r²SCAN predicts that AgHg2AlS4 (I-42m) has a ratio of bulk modulus to shear modulus of 3.75, a longitudinal speed of sound of 3.83 km s⁻¹, a transverse sound velocity of 1.70 km s⁻¹, a Debye sound velocity v_D of 1.92 km s⁻¹, a Debye characteristic temperature of 199 K and a glass limit of κ_lat of 0.49 W/mK.

r²SCAN gives Ru6MgSi5 (No. 71) an electric field gradient V_zz at Mg of 0.24 ×10²¹ V/m², an EFG asymmetry parameter η at the Mg site of 0.72, an abs(C_Q) for Mg of 1.16 MHz and a highest nuclear quadrupole resonance frequency of magnesium of 0.320 MHz.

r2SCAN+rVV10 predicts that AlYBaS4 (No. 11) has a Bader partial charge averaged over Ba sites of 1.53 e, a Bader partial charge averaged over Y sites of 2.06 e, a Bader partial charge averaged over Al sites of 2.35 e and a Bader partial charge averaged over S sites of -1.49 e.

r²SCAN gives Zn3TeS2 (Cc) a shear modulus of elasticity of 31.7 GPa, a modulus of elasticity of 82.0 GPa, a Poisson's ratio of 0.29, a density of 4.82 g cm⁻³, a bulk modulus under hydrostatic loading of 66.2 GPa and an elastic anisotropy (universal index) of 0.81.

r2SCAN+U+rVV10 gives CuSeO4·5H2O (No. 2) a Bader volume averaged over Cu sites of 9.2 Å^3, a Bader volume averaged over H sites of 1.7 Å^3, a Bader volume averaged over Se sites of 8.5 Å^3 and a Bader volume averaged over O sites of 16.5 Å^3.

r2SCAN+rVV10 gives BeLi2I4 (No. 121) a CBM effective mass of 0.53 mₑ.

HSE predicts that C15H16O2 (No. 4) has a calculated smallest direct gap of 4.87 eV and a bandgap calculated with spin–orbit coupling (SOC) of 4.85 eV.

r²SCAN gives TlAu3Cs2 (No. 51) a 5p orbital population per Cs atom (occupied states) of 6.0, a mean energy of the filled cesium 5p states measured from the Fermi level of -9.98 eV, a 5d orbital population per Au atom (occupied states) of 9.8, a mean energy of the filled gold 5d states measured from the Fermi level of -4.06 eV, a 6s orbital population per Tl atom (occupied states) of 1.6 and a mean energy of the filled thallium 6s states measured from the Fermi level of -6.36 eV.